Calculated properties

Compound, Symmetry, Case, Functional, Remark, Result
GaAs, F-43m, "Au on Ga's site at the Ga core of the perfect 60° dislocation, Burgers vector 1/2⟨110⟩, line along ⟨110⟩, glide plane (111), core structure: glide set, with a 5/7 ring and a single period, one defect per 16.0 Å of line", HSE06 on r2SCAN geometries, not checked against measurements, "most stable charge state (at the core, Fermi level at mid-gap) -2 e; most stable charge state (in the bulk, Fermi level at mid-gap) -1 e; transition level above the bulk valence band (+1/0, in the bulk) 0.02 eV; transition level above the bulk valence band (0/-1, in the bulk) 0.36 eV; transition level above the bulk valence band (-1/-2, in the bulk) 0.70 eV"
interstitial Zn in amorphous La2O3, -, Fermi level at mid-gap, DD-PBE0 on r2SCAN geometries, not checked against measurements; a learned potential made the glass, most stable charge state 2 e
interstitial Nb in amorphous Si3N4, -, Fermi level at mid-gap, PBEsol on r2SCAN geometries, not checked against measurements; a learned potential made the glass; the guest binds to a flaw of the glass in some cells; this method may prefer other sites, most stable charge state 1 e
InP (indium monophosphide), F-43m, "Be_In at the perfect screw dislocation, Burgers vector 1/2⟨110⟩, line along ⟨110⟩, core structure: glide set, reconstructed with a double period, one defect per 16.7 Å of line", HSE06 on r2SCAN geometries, not checked against measurements, "most stable charge state (at the core, Fermi level at mid-gap) 1 e; most stable charge state (in the bulk, Fermi level at mid-gap) -1 e; transition level above the bulk valence band (+1/-1, at the core) 0.98 eV"
SiC, P63mc, "Cr on Si's site at the Si core of the basal 90° Shockley partial, 4H polytype, Burgers vector 1/3⟨1-100⟩, line along ⟨11-20⟩, glide plane (0001), core structure: glide set, with the single-period reconstruction, one defect per 12.3 Å of line", HSE06 on r2SCAN geometries, not checked against measurements, "most stable charge state (at the core, Fermi level at mid-gap) 0.00 e; most stable charge state (in the bulk, Fermi level at mid-gap) 0.00 e; transition level above the bulk valence band (+1/0, at the core) 1.28 eV; transition level above the bulk valence band (0/-1, at the core) 1.72 eV; transition level above the bulk valence band (+1/0, in the bulk) 0.01 eV; transition level above the bulk valence band (0/-1, in the bulk) 2.36 eV"
interstitial Ir in amorphous ZrSiO4, -, Fermi level at mid-gap, r2SCAN, not checked against measurements; a learned potential made the glass, most stable charge state 1 e
interstitial Ti in amorphous AlN, -, Fermi level at mid-gap, DD-PBE0 on r2SCAN geometries, not checked against measurements; a learned potential made the glass; an electronic state is unsure, most stable charge state 1 e
one excess Ni atom in hydrogenated a-SiCN at 21 at.% H, -, Fermi level at mid-gap, r2SCAN, not checked against measurements; the glass is a bond-switching model; the guest binds to a flaw of the glass in some cells, most stable charge state 0.00 e